{"compound": "bilayer of H-MoSTe (Te-Mo-S from the bottom) on WSe2 sliding from AbA BaB to AbA CbC stacking", "system": "stacking sequence read from the bottom up, capital letters denote anions, lattice-matched by strain", "method": "DFT-LDA", "remark": "not checked against measurements", "peak interlayer shear stress (out of AbA BaB stacking) [MPa]": 1028}
{"compound": "bilayer of WSSe (Se-W-S from the bottom) on MoSe2 sliding from AbA BcB to AbA CaC stacking", "system": "stacking sequence read from the bottom up, capital letters denote anions, lattice-matched by strain", "method": "DFT-LDA", "remark": "not checked against measurements", "peak interlayer shear stress (out of AbA CaC stacking) [MPa]": 583}
{"compound": "bilayer of GaSe-type Ga2SSe (Se-Ga-Ga-S from the bottom) on H-MoTe2 sliding from AbA BccB to AbA CaaC stacking", "system": "stacking sequence read from the bottom up, capital letters denote anions, lattice-matched by strain", "method": "r2SCAN+rVV10", "remark": "not checked against measurements; the shear stress is rough", "peak interlayer shear stress (out of AbA BccB stacking) [MPa]": 354}
{"compound": "an antiparallel bilayer of PtSe2 sliding from AbC AcB to AbC BaC stacking", "system": "at +2% biaxial strain, sites lettered from the bottom, anions in capitals", "method": "r2SCAN+rVV10", "remark": "not checked against measurements", "peak interlayer shear stress [MPa]": 541, "2D elastic constant C11 of one layer [N/m]": 76.8, "2D elastic constant C12 of one layer [N/m]": 17.3}
{"compound": "bilayer of H-MoSTe (S-Mo-Te from the bottom) on MoSe2 sliding from AbA BaB to AbA CbC stacking", "system": "stacking sequence read from the bottom up, capital letters denote anions, lattice-matched by strain", "method": "DFT-LDA", "remark": "not checked against measurements", "peak interlayer shear stress (out of AbA BaB stacking) [MPa]": 597}
{"compound": "bilayer of MoSSe (S-Mo-Se from the bottom) on MoSe2 sliding from AbA BaB to AbA CbC stacking", "system": "stacking sequence read from the bottom up, capital letters denote anions, lattice-matched by strain", "method": "DFT-LDA", "remark": "not checked against measurements", "peak interlayer shear stress (out of AbA BaB stacking) [MPa]": 742}
{"compound": "monolayer PtSe2 sliding on monolayer ZrS2 from the antiparallel AbC AcB to the antiparallel AbC BaC configuration", "system": "stacking sequence read from the bottom up, capital letters denote anions, lattice-matched by strain", "method": "DFT-LDA", "remark": "not checked against measurements", "peak interlayer shear stress (out of AbC AcB stacking) [MPa]": 437}
{"compound": "bilayer of WSSe (S-W-Se from the bottom) on MoSSe (Se-Mo-S from the bottom) sliding from AbA BaB to AbA CbC stacking", "system": "stacking sequence read from the bottom up, capital letters denote anions, lattice-matched by strain", "method": "DFT-LDA", "remark": "not checked against measurements", "peak interlayer shear stress (out of AbA BaB stacking) [MPa]": 648}
{"compound": "a parallel bilayer of PtSe2 on HfS2 sliding from AbC AbC to AbC BcA stacking", "system": "sites lettered from the bottom, anions in capitals, strained to a common lattice", "method": "DFT-LDA", "remark": "not checked against measurements", "peak interlayer shear stress (out of AbC AbC stacking) [MPa]": 609}
{"compound": "R-type MoS2 homobilayer switching from AbA BcB to AbA CaC stacking by interlayer sliding", "system": "ε_biaxial = -2%, registry given bottom first, anions in caps", "method": "r2SCAN+rVV10", "remark": "not checked against measurements", "peak interlayer shear stress [MPa]": 446, "2D elastic constant C11 of one layer [N/m]": 166.6, "2D elastic constant C12 of one layer [N/m]": 40.2}
{"compound": "untwisted (0°) bilayer InSe under in-plane interlayer translation from AbbA BccB to AbbA CaaC", "system": "ε_biaxial = +4%, registry given bottom first, anions in caps", "method": "r2SCAN+rVV10", "remark": "not checked against measurements", "peak interlayer shear stress [MPa]": 360, "2D elastic constant C11 of one layer [N/m]": 46.3, "2D elastic constant C12 of one layer [N/m]": 10.0}
{"compound": "monolayer SnSe2 sliding on monolayer HfSe2 from the antiparallel AbC AcB to the antiparallel AbC BaC configuration", "system": "stacking sequence read from the bottom up, capital letters denote anions, lattice-matched by strain", "method": "DFT-LDA", "remark": "not checked against measurements", "peak interlayer shear stress (out of AbC AcB stacking) [MPa]": 422}